earliest intermediate in the solution-phase (aqueous) Si-Si bond cleavage of Si(SiH3)(OH)2-SiH3 (silicon cluster model) by HF2⁻, 1 further explicit water, etchant at 1 mol/L, associative path; at this point: adduct by B3LYP-D4/C-PCM → Si–Si(leaving group) distance 2.357 angstrom, new-bond length d(Si–F) 1.784 angstrom, ∠(new ligand–central atom–leaving group) 89 deg